Computed values

rev-vdW-DF2 predicts that the band of the antisymmetric C-H stretch of CH2 bonded to C and Zn (mixed with the antisymmetric C-H stretch of CH3 bonded to C; one mode per cell) at the reacting site before the step ZnEt* → Zn* + Et* (earlier: ZnEt2 dissociates at its bond to Et) on pristine Ir(111) (cell area 1.0 nm²) (remark: such values missed their lab check in r2SCAN+rVV10) has an ω_harm of 2999 1/cm.
PBEsol on HSE06 geometries predicts that the Cr_B defect in cubic BN (charge -1, spin 2, about Cs symmetry, nucleus: N with 3 B at 1.49 to 1.51 Å and 1 Cr at 1.86 Å, 1.86 Å from the atom with the most spin, mean of 2 alike) has a ¹⁴N isotropic hyperfine coupling constant of -1.85 MHz, a nitrogen-14 anisotropic hyperfine parameter (A∥ − a)/2 of 0.61 MHz, a C_Q(¹⁴N) of -2.28 MHz and a spin-up minus spin-down electron count in the atom's Voronoi cell of 0.076 electrons.